DFT results

Q: What does r2SCAN-D4//ωB97X-D3(BJ) give for the SiF⁺ + NH2 + 2e⁻ channel in electron ionization of gas-phase SiF(NH2) (remark: not checked against measurements)?
A: The 0 K thermochemical threshold energy is 12.03 eV.